{"formula": "tetragonal Hg2GeSe4", "sg": "I-4", "case": "Li atom occupying a Hg lattice site (site 2 of 2), 1-in-10 replacement", "xc": "r²SCAN", "lattice constant a [Å]": 5.739, "lattice constant c [Å]": 11.41, "mean distance from the doped site to its 4 nearest neighbours [Å]": 2.572, "change in volume per atom [%]": -1.335}
{"formula": "triclinic K3H2GeNO3", "sg": "P-1", "xc": "HSE06", "lattice constant a [Å]": 6.411, "lattice constant b [Å]": 6.726, "lattice constant c [Å]": 7.219}
{"formula": "hexagonal Al6Ba5", "sg": "P-6m2", "xc": "r²SCAN", "lattice constant a [Å]": 6.072, "lattice constant c [Å]": 11.28}
{"formula": "trigonal Ti2NbSi2C5", "sg": "P3m1", "case": "Ge atom occupying a C lattice site (next to 3 Si and 1 Ti), 1-in-15 replacement", "xc": "r²SCAN", "lattice constant a [Å]": 3.299, "lattice constant c [Å]": 13.64, "mean distance from the doped site to its 4 nearest neighbours [Å]": 2.343, "change in volume per atom [%]": 5.056}